Computed values

Calculations on Ag3AuO2 (R-3m) with r2SCAN shifted to the HSE06 gap yield a calculated offset of the absorption onset above the band gap of 0.04 eV, a lowest photon energy with direct absorption coefficient α$_{dir}$ ≥ 10 μm⁻¹ of 3.29 eV, a direct-transition absorption coefficient α(589 nm) of 1.9 per μm and a photovoltaic efficiency limit of a 0.5 μm film from direct optical transitions of 26.2 %.
Calculations on ordered Mg$_{2.5}$Zn$_{0.5}$Pd (Pbam) with r²SCAN yield a reflectivity (450 nm) of 69 %, a reflectivity (550 nm) of 75 %, a reflectivity (633 nm) of 77 % and a reflectivity (650 nm) of 77 %.
Calculations on CoLa$_2$Sr (R-3m) with r²SCAN yield a free-carrier plasma frequency of 2.80 eV, a root mean square (RMS) electron velocity on the Fermi surface of 3.87 ×10⁵ m/s, a ρ·λ of 26.3 ×10⁻¹⁶ Ω m² and a degree of spin polarization of the current of 19 %.
Calculations on Al$_2$Ni$_3$PdTi$_2$ (P-4m2) with r²SCAN yield a bulk elastic modulus of 179 GPa.
With r²SCAN, we obtain for leucophane (BeCaFNaO$_6$Si$_2$) a single-crystal elastic constant C44 of 40.1 GPa, a single-crystal elastic constant C55 of 40.5 GPa and a single-crystal elastic constant C66 of 82.7 GPa.
Calculations on Mo2Mn3Fe (P63/mmc) with r²SCAN yield a μ_Fe of -1.84 μB.
With r2SCAN shifted to the HSE06 gap, we obtain for Ca$_3$Co$_2$H$_{12}$ (P-3m1) an ordinary refractive index at 589 nm of 2.00 and a RI at 589 nm (along c) of 2.03.
Calculations on Pb6O4(BO3)(NO3) (Pmmn) with r2SCAN+rVV10 yield a m*$_h$,b of 1.5 m₀, a c-axis hole mass m$_h$,c of 7.3 m₀ and a m$_h$* (∥ a) of 12 m₀.